Task: estimate the DFT (PBEsol) result for zinc metasilicate (Cm, #8) (-2% uniaxial strain along [001]).
Answer: electron effective mass 0.31 mₑ